Simulation summary

When Ag5Al4 [C2/m] is calculated with r2SCAN, the computed energy gap is 0.00 eV.

We ran r2SCAN on W3Cr2 [P4/mmm] and found that its computed energy gap is 0.00 eV.